DFT results

1. tetragonal Ir<sub>2</sub>HfSc (100) (I4/mmm), 8.8 Å slab: BEEF-vdW (remark: doubtful) electronic density of states near the Fermi level (within about 0.2 eV) 0.616 states/eV per atom
2. Ni<sub>6</sub>PdFe<sub>2</sub>, (001) film, ≈7-Å-thick layer, indices in the ordered crystal's lattice basis: SOGGA electronic density of states near the Fermi level (within about 0.2 eV) 1.361 states/eV per atom, DOS spin polarization near E<sub>F</sub> -72.80 %, max. atomic spin moment m<sub>s</sub> 2.838 μ_B
3. monoclinic Pt<sub>3</sub>S<sub>2</sub>Se<sub>2</sub>Te<sub>2</sub> (Cm): PBEsol electronic density of states near the Fermi level (within about 0.2 eV) 0.301 states/eV per atom, arithmetic mean of the Voigt and Reuss shear moduli 37.16 GPa, Young's modulus (Voigt–Reuss–Hill average) 92.64 GPa, isotropic Poisson ratio (VRH) 0.246, aggregate compressional wave velocity V<sub>P</sub> 3.405 km/s, transverse acoustic velocity v<sub>T</sub> in polycrystalline form 1.975 km/s
4. PtPd2Cu (Cmcm), (001) surface, 3.8 Å film: r²SCAN+D3(BJ) electronic density of states near the Fermi level (within about 0.2 eV) 1.295 states/eV per atom
5. cubic SnIrRuMg (110) (F-43m), 6.7 Å slab: SG4 electronic density of states near the Fermi level (within about 0.2 eV) 0.894 states/eV per atom
6. Sc8RuCu2 (C2/m), (110) surface, 13.4 Å film: HSEsol electronic density of states near the Fermi level (within about 0.2 eV) 0.578 states/eV per atom
7. TiZnGa (P-6m2), (11-20) surface, 16.7 Å film: PBEsol electronic density of states near the Fermi level (within about 0.2 eV) 0.537 states/eV per atom
8. Sc5Sb4Te (I4/m), (001) surface, 11.6 Å film: TASK electronic density of states near the Fermi level (within about 0.2 eV) 0.219 states/eV per atom